amorphous In-Ga-Zn oxide (In:Ga:Zn = 3:2:1), O atom (bonded to 2 In and 1 Ga; 1.83 Å from the defect) at interstitial H (charge -1; as a hydroxyl; nearest metals In at 2.4 Å, Zn at 2.4 Å, In at 2.5 Å, Ga at 2.6 Å and In at 3.1 Å) by LAK on r2SCAN geometries (remark: such values missed their lab check; a learned potential made the glass; metals trap two of the electrons, and in HSE06 such forms are almost never as stable as charge +1) => electric quadrupole coupling constant C_Q of the O-17 nucleus 4.71 MHz
amorphous In-Zn oxide (In:Zn = 1:3), O atom (bonded to 2 In and 2 Zn; to 1 In and 3 Zn without the defect; 2.84 Å from the defect) at interstitial H (charge -1; as a hydroxyl; nearest metals Zn at 2.5 Å, Zn at 2.6 Å, Zn at 2.7 Å, Zn at 2.7 Å and Zn at 2.8 Å) by LAK on r2SCAN geometries (remark: such values missed their lab check; a learned potential made the glass; it may ionize in a larger cell; metals trap two of the electrons, and in HSE06 such forms are almost never as stable as charge +1; includes a lasting rearrangement of the glass) => electric quadrupole coupling constant C_Q of the O-17 nucleus -0.56 MHz
amorphous In-Zn oxide (In:Zn = 1:2), O atom (bonded to 1 In and 3 Zn at 1.98 to 2.08 Å), defect-free, quenched sample 6 by HSE06 on r2SCAN geometries (remark: such values missed their lab check; a learned potential made the glass) => electric quadrupole coupling constant C_Q of the O-17 nucleus -3.52 MHz
amorphous In-Ga-Zn oxide (In:Ga:Zn = 1:2:1), O atom (bonded to 2 Ga and 1 Zn at 1.85 to 2.07 Å), defect-free, quenched sample 6 by HSE06 on r2SCAN geometries (remark: such values missed their lab check; a learned potential made the glass) => electric quadrupole coupling constant C_Q of the O-17 nucleus 4.80 MHz
amorphous Ga-Zn-O with Ga:Zn = 5:1, O atom (bonded to 3 Ga; 3.56 Å from the defect) at an O vacancy (charge 0; the missing O was bonded to 3 Ga; nearest metals Ga at 1.3 Å, Ga at 1.4 Å, Ga at 3.0 Å, Ga at 3.2 Å and Ga at 3.5 Å) by r²SCAN (remark: such values missed their lab check; a learned potential made the glass; includes a lasting rearrangement of the glass) => electric quadrupole coupling constant C_Q of the O-17 nucleus 4.96 MHz, asymmetry parameter η of the electric field gradient tensor 0.86
amorphous In-Ga-Zn oxide (In:Ga:Zn = 1:1:2), O atom (bonded to 1 In and 3 Zn; 2.96 Å from the defect) at an O vacancy (charge +2; the missing O was bonded to 2 In and 1 Ga; nearest metals In at 2.3 Å, In at 2.3 Å, Ga at 3.2 Å, Ga at 3.3 Å and Ga at 3.3 Å) by r²SCAN (remark: such values missed their lab check; a learned potential made the glass; includes a lasting rearrangement of the glass) => electric quadrupole coupling constant C_Q of the O-17 nucleus -3.37 MHz, asymmetry parameter η of the electric field gradient tensor 0.53
a-In$_{2}$O$_{3}$, O atom (bonded to 4 In; 3.58 Å from the defect) at interstitial H (charge +1; as a hydroxyl; nearest metals In at 2.6 Å, In at 2.7 Å, In at 2.7 Å, In at 2.9 Å and In at 2.9 Å) by LAK on r2SCAN geometries (remark: such values missed their lab check; a learned potential made the glass) => electric quadrupole coupling constant C_Q of the O-17 nucleus 1.25 MHz
amorphous In-Ga-Zn oxide (In:Ga:Zn = 3:1:1), O atom (bonded to 4 In; 3.26 Å from the defect) at an O vacancy with one H 2.9 Å away (charge -1; as H on metal; the missing O was bonded to 2 In, 1 Ga and 1 Zn; the metals nearest to the vacant site are Ga at 1.4 Å, In at 2.0 Å, In at 2.2 Å, Zn at 2.4 Å and Ga at 3.2 Å) by r²SCAN (remark: such values missed their lab check; a learned potential made the glass; the structure isn't a minimum in HSE06; it may ionize in a larger cell; metals trap two of the electrons, and in HSE06 such forms are almost never as stable as charge +1) => electric quadrupole coupling constant C_Q of the O-17 nucleus 3.95 MHz, asymmetry parameter η of the electric field gradient tensor 0.24
amorphous In-Zn-O with In:Zn = 1:5, O atom (bonded to 3 In and 1 Zn at 2.18 to 2.24 Å), quenched structure 3, no defects by HSE06 on r2SCAN geometries (remark: such values missed their lab check; a learned potential made the glass) => electric quadrupole coupling constant C_Q of the O-17 nucleus -1.28 MHz
amorphous In-Ga-Zn oxide (In:Ga:Zn = 1:4:1), O atom (bonded to 1 In and 2 Ga; 3.11 Å from the defect) at interstitial H (charge +1; as a hydroxyl; nearest metals Ga at 2.3 Å, Ga at 2.4 Å, Ga at 2.7 Å, Ga at 3.0 Å and Ga at 3.0 Å) by r²SCAN (remark: such values missed their lab check; a learned potential made the glass) => electric quadrupole coupling constant C_Q of the O-17 nucleus 2.99 MHz, asymmetry parameter η of the electric field gradient tensor 0.71
amorphous In-Zn oxide (In:Zn = 2:1), O atom (bonded to 2 In and 1 Zn; to 2 In and 2 Zn without the defect; 2.88 Å from the defect) at interstitial H (charge +1; as a hydroxyl; nearest metals In at 2.6 Å, In at 2.6 Å, In at 2.7 Å, Zn at 2.8 Å and Zn at 2.9 Å) by r²SCAN (remark: such values missed their lab check; a learned potential made the glass) => electric quadrupole coupling constant C_Q of the O-17 nucleus 3.67 MHz, asymmetry parameter η of the electric field gradient tensor 0.44
amorphous In-Ga-O with In:Ga = 3:1, O atom (bonded to 2 In and 1 Ga; 3.03 Å from the defect) at an O vacancy holding one H (charge +1; as H on metal; the missing O was bonded to 3 In and 1 Ga; nearest metals Ga at 1.8 Å, In at 2.2 Å, In at 2.3 Å, In at 2.8 Å and Ga at 3.4 Å) by LAK on r2SCAN geometries (remark: such values missed their lab check; a learned potential made the glass) => electric quadrupole coupling constant C_Q of the O-17 nucleus 3.69 MHz